Calculated properties

Q: What does GGA-PBEsol give for L10 FeNi (biaxially strained by +2% in the (001) plane) (remark: doubtful)?
A: The E$_{strained}$ − E$_{unstrained}$ is 6.894 meV/atom.

Task: estimate the r²SCAN result for rhombohedral ordered Al$_{0.25}$Ga$_{0.75}$Sb$_{0.25}$P$_{0.75}$ [R3m, rhombohedral].
Answer: formation enthalpy -0.43 eV atom⁻¹

Task: estimate the GGA-PBE result for Co3Ag3Sn2 [R3m] (no spin).
Answer: unit-cell parameter a 4.385 Å, unit cell dimension c 23.56 Å, ρ 9.368 g/cm³ and average nearest-neighbor distance 2.597 Å

Q: What does r²SCAN give for orthorhombic ordered MgPbSe$_{0.5}$Te$_{1.5}$ [Fmm2, orthorhombic] (cell parameters taken from Mg$_2$Cd$_2$SeTe$_3$)?
A: The average nearest-neighbor distance is 2.653 Å and the avg. NN distance at the Pb site (4 neighbors) is 2.963 Å.

Q: What does PET-OMat-S (machine-learned potential) give for HfTiB2 [P21/m] (+1% biaxial strain in the (001) plane)?
A: The mean atomic volume is 12.1 Å3/atom.

Task: estimate the PW91 result for cubic Fe$_3$GaB [Pm$\bar{3}$m, cubic] (magnetic ordering: ferromagnetic).
Answer: magnetization M 0.84 μB/atom

Task: estimate the DFT-LDA result for tetragonal GeBi$_2$Te$_4$ [I$\bar{4}$m2, tetragonal].
Answer: formation enthalpy 0.00 eV atom⁻¹
Measurements on GeBi2Te4 (R-3m) find a formation enthalpy of -149.8 kJ/mol (298 K, EMF).

Q: What does GGA-PBE give for tetragonal BaCo$_2$As$_2$ [I4/mmm, tetragonal] (cell parameters taken from SrCo$_2$As$_2$)?
A: The magnetization M is 0.20 μB/atom.

Q: What does GGA-PBEsol give for monoclinic ordered In$_{0.375}$Al$_{0.625}$Sb [Cm, monoclinic]?
A: The mean atomic volume is 31.1 Å3/atom.

Q: What does GGA-PBEsol give for trigonal Pb$_2$HgI$_6$ [P3m1, trigonal] (remark: doubtful: it includes the strain energy of another functional's geometry)?
A: The formation enthalpy is -0.69 eV atom⁻¹.

Task: estimate the GGA-PBEsol result for tetragonal tungsten phosphide (WP) [I4$_1$md, tetragonal].
Answer: formation enthalpy -0.45 eV atom⁻¹

Q: What does GGA-PBEsol give for trigonal GaTaCGe [P3m1, trigonal]?
A: The mean atomic volume is 15.8 Å3/atom.